Computed values

compound; space group; method; net magnetic moment μ [μB/atom]
NaSbSe2; R-3m, No. 166; r2SCAN+rVV10; 0.00